Within HSE06, In₂NiIr₂Ti₃Si in #40 (remark: doubtful: it includes the strain energy of another functional's geometry) is found to have a ΔHf of -0.69 eV atom⁻¹. Within LDA, Zn₆AuNiRh₄ in #139 (remark: doubtful: it includes the strain energy of another functional's geometry) is found to have a ΔHf of -0.34 eV atom⁻¹. Within WC, PtSrO₃ in #194 (remark: doubtful: it includes the strain energy of another functional's geometry) is found to have a ΔHf of -1.63 eV atom⁻¹. ordered ZnSe₀.₁₂₅Te₀.₈₇₅ in #25 was studied in vdW-DF (remark: doubtful: it includes the strain energy of another functional's geometry), where its ΔHf equals -0.45 eV atom⁻¹.